Computed values

1. Co3MnTe4 (P-43m), temperature: 300 K: DFT (r2SCAN) force from third-order IFCs as % of that from second-order IFCs at classical thermal displacements 22, % of heat-carrying phonon scattering from 4ph processes 15, percentage contribution of tunneling to thermal conductivity 1